Computed values

Q: What does r²SCAN give for a Zn atom (bonded to 4 O; 3.78 Å from the defect) at an O vacancy with one H 4.0 Å away (charge -1; as H on metal; the missing O was bonded to 2 Ga and 2 Zn; the metals nearest to the vacant site are Ga at 1.3 Å, Zn at 1.8 Å, Zn at 2.1 Å, Zn at 3.2 Å and Zn at 3.4 Å) in Ga-Zn-O in the amorphous phase (Ga:Zn at. ratio 1:1) (remark: not checked against measurements; a learned potential made the glass; metals trap two of the electrons; without the cell's charged background, about 0.2 eV higher per unit of positive charge; with the core hole its sign may differ)?
A: The Zn 1s binding energy shift without final-state effects, relative to the Zn average in the defect-free film is -0.42 eV and the Zn 1s BE shift (initial state only, same atom, defective minus pristine) is 0.04 eV.

Q: What does r²SCAN give for a Zn atom (bonded to 4 O; 3.29 Å from the defect) at interstitial H (charge -1; as a hydroxyl; nearest metals Zn at 2.4 Å, Zn at 2.4 Å, Ga at 2.5 Å, Zn at 2.9 Å and Zn at 3.1 Å) in amorphous Ga-Zn oxide (Ga:Zn = 1:2) (remark: not checked against measurements; a learned potential made the glass; metals trap two of the electrons, and in HSE06 such forms are almost never as stable as charge +1; includes a lasting rearrangement of the glass; without the cell's charged background, about 0.2 eV higher per unit of positive charge; with the core hole its sign may differ)?
A: The Zn 1s binding energy shift without final-state effects, relative to the Zn average in the defect-free film is -0.60 eV and the Zn 1s BE shift (initial state only, same atom, defective minus pristine) is -0.04 eV.